When MgSn₂O₅ (Cm, no. 8) is calculated with r2SCAN+rVV10, the total magnetic moment per atom is 0.00 μB per atom.
When La₂UO₆ (C2/m, no. 12) is calculated with r²SCAN, the total magnetic moment per atom is 0.00 μB per atom.
When NaGeOsO6 (P312) is calculated with r²SCAN, the total magnetic moment per atom is 0.00 μB per atom.
As measured, U3As4 (I-43d) has a saturation moment per atom of 0.733 μB (Th3P4 type). When Th3P4-type U₃As₄ is calculated with r²SCAN, the total magnetic moment per atom is 0.86 μB per atom.
When ZnMoTeO₆ (P2₁2₁2, no. 18) is calculated with r²SCAN, the total magnetic moment per atom is 0.00 μB per atom.
We ran GGA-PBE on Nb₂Bi (I4/mmm, no. 139) and found that its total magnetic moment per atom is 0.00 μB per atom.
When MnNiGa₃ (P3m1, no. 156) is calculated with r²SCAN, the total magnetic moment per atom is 0.66 μB per atom.
We ran r²SCAN on CoPtO₄ (P2₁/c, no. 14) and found that its total magnetic moment per atom is 0.16 μB per atom.